First-principles data

| Formula | System | Theory | Remark | Result |
|---|---|---|---|---|
| free pair of neutral fluorine and tantalum atoms | lowest electronic state found, relative to the separate atoms | scalar-relativistic CCSD(T) | not checked against measurements | interaction energy (0.2 Å apart) 10257.9 eV; interaction energy (0.25 Å apart) 6282.7 eV; interaction energy (0.3 Å apart) 4062.6 eV; interaction energy (0.35 Å apart) 2694.7 eV; interaction energy (0.4 Å apart) 1848.4 eV; interaction energy (0.45 Å apart) 1309.5 eV |
| an isolated pair of neutral Ne and Co atoms | lowest electronic state found, relative to the separate atoms | scalar-relativistic ωB97M-V | not checked against measurements | interaction energy (0.45 Å apart) 731.0 eV; interaction energy (0.5 Å apart) 524.3 eV; interaction energy (0.6 Å apart) 290.3 eV; interaction energy (0.7 Å apart) 174.3 eV; interaction energy (0.8 Å apart) 109.5 eV; interaction energy (0.9 Å apart) 69.06 eV |
| an isolated pair of neutral Pd and Re atoms | lowest electronic state found, relative to the separate atoms | scalar-relativistic Hartree-Fock | not checked against measurements | interaction energy (0.9 Å apart) 405.7 eV; interaction energy (1 Å apart) 245.9 eV |
| free pair of neutral manganese and arsenic atoms | lowest electronic state found, relative to the separate atoms | scalar-relativistic ωB97M-V | not checked against measurements | interaction energy (1.2 Å apart) 42.02 eV; interaction energy (1.3 Å apart) 26.77 eV; interaction energy (1.4 Å apart) 16.60 eV; interaction energy (1.5 Å apart) 10.08 eV; interaction energy (1.6 Å apart) 5.924 eV; interaction energy (1.8 Å apart) 1.607 eV |
| free pair of neutral helium and hafnium atoms | lowest electronic state found, relative to the separate atoms | scalar-relativistic LDA | not checked against measurements; lacks spin-orbit coupling, which matters here | interaction energy (3.25 Å apart) 0.006 eV |
| free pair of neutral magnesium and aluminum atoms | lowest electronic state found, relative to the separate atoms | scalar-relativistic MP2 | not checked against measurements | interaction energy (0.35 Å apart) 1039.9 eV; interaction energy (0.4 Å apart) 752.8 eV; interaction energy (0.45 Å apart) 568.6 eV; interaction energy (0.5 Å apart) 447.2 eV; interaction energy (0.6 Å apart) 282.6 eV; interaction energy (0.7 Å apart) 165.6 eV |
| free pair of neutral neon and iodine atoms | lowest electronic state found, relative to the separate atoms | scalar-relativistic MP2 | not checked against measurements | interaction energy (0.2 Å apart) 9516.3 eV; interaction energy (0.25 Å apart) 5864.1 eV; interaction energy (0.3 Å apart) 3888.6 eV; interaction energy (0.35 Å apart) 2716.5 eV; interaction energy (0.4 Å apart) 1939.8 eV; interaction energy (0.45 Å apart) 1401.8 eV |
| free pair of neutral aluminum and gold atoms | lowest electronic state found, relative to the separate atoms | scalar-relativistic CCSD(T) | not checked against measurements | interaction energy (2 Å apart) -2.420 eV |
| free pair of neutral copper and iodine atoms | lowest electronic state found, relative to the separate atoms | scalar-relativistic r²SCAN | not checked against measurements | interaction energy (2.2 Å apart) -3.056 eV |
| free pair of neutral carbon and molybdenum atoms | lowest electronic state found, relative to the separate atoms | scalar-relativistic LDA | not checked against measurements | interaction energy (0.4 Å apart) 996.2 eV; interaction energy (0.45 Å apart) 718.9 eV; interaction energy (0.5 Å apart) 531.9 eV; interaction energy (0.6 Å apart) 304.7 eV; interaction energy (0.7 Å apart) 176.2 eV; interaction energy (0.8 Å apart) 101.2 eV |
| free pair of neutral sodium and palladium atoms | lowest electronic state found, relative to the separate atoms | scalar-relativistic CCSD(T) | not checked against measurements | interaction energy (0.5 Å apart) 988.3 eV; interaction energy (0.6 Å apart) 554.4 eV; interaction energy (0.8 Å apart) 206.4 eV; interaction energy (0.9 Å apart) 131.5 eV; interaction energy (1 Å apart) 84.25 eV; interaction energy (1.1 Å apart) 53.90 eV |
| free pair of neutral boron and phosphorus atoms | lowest electronic state found, relative to the separate atoms | scalar-relativistic PBE0 | not checked against measurements | interaction energy (1.3 Å apart) 1.349 eV; interaction energy (1.4 Å apart) -1.024 eV; interaction energy (1.5 Å apart) -2.434 eV |
| an isolated pair of neutral Fe and Nb atoms | lowest electronic state found, relative to the separate atoms | scalar-relativistic Hartree-Fock | not checked against measurements | interaction energy (0.25 Å apart) 10838.6 eV; interaction energy (0.3 Å apart) 7085.4 eV; interaction energy (0.35 Å apart) 4719.5 eV; interaction energy (0.4 Å apart) 3290.7 eV; interaction energy (0.45 Å apart) 2358.2 eV; interaction energy (0.5 Å apart) 1721.0 eV |
| an isolated pair of neutral Ti and Mo atoms | lowest electronic state found, relative to the separate atoms | scalar-relativistic ωB97M-V | not checked against measurements | interaction energy (1.2 Å apart) 34.68 eV; interaction energy (1.3 Å apart) 19.02 eV; interaction energy (1.4 Å apart) 9.557 eV; interaction energy (1.5 Å apart) 4.192 eV; interaction energy (1.6 Å apart) 1.358 eV; interaction energy (1.8 Å apart) -0.889 eV |
| free pair of neutral silicon and lead atoms | lowest electronic state found, relative to the separate atoms | scalar-relativistic LDA | not checked against measurements | interaction energy (0.6 Å apart) 948.9 eV; interaction energy (0.7 Å apart) 571.9 eV; interaction energy (0.8 Å apart) 350.4 eV; interaction energy (0.9 Å apart) 215.8 eV |
| an isolated pair of neutral Cl and Tc atoms | lowest electronic state found, relative to the separate atoms | scalar-relativistic r²SCAN | not checked against measurements | interaction energy (0.6 Å apart) 768.1 eV; interaction energy (0.7 Å apart) 468.7 eV; interaction energy (0.8 Å apart) 291.4 eV |
| free pair of neutral sodium and copper atoms | lowest electronic state found, relative to the separate atoms | scalar-relativistic PBE0 | not checked against measurements | interaction energy (0.15 Å apart) 10722.2 eV; interaction energy (0.2 Å apart) 6120.1 eV; interaction energy (0.25 Å apart) 3893.1 eV; interaction energy (0.3 Å apart) 2576.3 eV; interaction energy (0.35 Å apart) 1729.4 eV; interaction energy (0.4 Å apart) 1196.6 eV |
| an isolated pair of neutral Li and Au atoms | lowest electronic state found, relative to the separate atoms | scalar-relativistic CCSD(T) | not checked against measurements | interaction energy (0.125 Å apart) 9757.6 eV; interaction energy (0.15 Å apart) 6925.0 eV; interaction energy (0.2 Å apart) 3828.0 eV; interaction energy (0.25 Å apart) 2347.1 eV; interaction energy (0.3 Å apart) 1546.2 eV; interaction energy (0.35 Å apart) 1060.0 eV |
| free pair of neutral silver and iodine atoms | lowest electronic state found, relative to the separate atoms | scalar-relativistic r²SCAN | not checked against measurements | interaction energy (1.4 Å apart) 45.83 eV; interaction energy (1.5 Å apart) 28.99 eV; interaction energy (1.6 Å apart) 17.97 eV; interaction energy (1.8 Å apart) 5.831 eV; interaction energy (2 Å apart) 0.474 eV; interaction energy (2.2 Å apart) -1.779 eV |
| free pair of neutral lithium and rhenium atoms | lowest electronic state found, relative to the separate atoms | scalar-relativistic LDA | not checked against measurements; lacks spin-orbit coupling, which matters here | interaction energy (2.2 Å apart) -1.107 eV |
| an isolated pair of neutral Li and Pd atoms | lowest electronic state found, relative to the separate atoms | scalar-relativistic LDA | not checked against measurements | interaction energy (0.8 Å apart) 60.28 eV; interaction energy (0.9 Å apart) 36.05 eV; interaction energy (1 Å apart) 21.32 eV; interaction energy (1.1 Å apart) 12.40 eV; interaction energy (1.2 Å apart) 6.998 eV; interaction energy (1.3 Å apart) 3.686 eV |
| free pair of neutral phosphorus and thallium atoms | lowest electronic state found, relative to the separate atoms | scalar-relativistic MP2 | not checked against measurements; lacks spin-orbit coupling, which matters here | interaction energy (1.6 Å apart) 9.149 eV; interaction energy (1.8 Å apart) 2.693 eV; interaction energy (2 Å apart) 0.168 eV; interaction energy (2.2 Å apart) -0.819 eV; interaction energy (2.4 Å apart) -1.242 eV |
| an isolated pair of neutral Ru and Xe atoms | lowest electronic state found, relative to the separate atoms | scalar-relativistic CCSD(T) | not checked against measurements | interaction energy (0.9 Å apart) 424.0 eV; interaction energy (1 Å apart) 276.2 eV; interaction energy (1.1 Å apart) 180.3 eV; interaction energy (1.2 Å apart) 118.5 eV; interaction energy (1.3 Å apart) 78.37 eV; interaction energy (1.4 Å apart) 51.39 eV |
| free pair of neutral hydrogen and copper atoms | lowest electronic state found, relative to the separate atoms | scalar-relativistic MP2 | not checked against measurements | interaction energy (0.05 Å apart) 5743.0 eV; interaction energy (0.07 Å apart) 3617.0 eV; interaction energy (0.1 Å apart) 2130.8 eV; interaction energy (0.125 Å apart) 1497.0 eV; interaction energy (0.15 Å apart) 1102.5 eV; interaction energy (0.2 Å apart) 645.6 eV |